rev-vdW-DF2//r2SCAN+rVV10 run on amorphous SiO₂ with 4.1 OH/nm², bis(tert-butylimido)bis(dimethylamido)molybdenum adsorbed on a full inhibitor layer of butylphosphonic acid (bound by BuPO3H2 + OH* → PC4H10O3* + H2O; 3.4 per nm²), less one molecule per cell,, supercell area of 1.45 nm² (remark: not checked against measurements; one patch of a glass that a learned potential made; the slab has a lower form) finished: adsorption energy for molecular (undissociated) adsorption, negative if favorable = -0.96 eV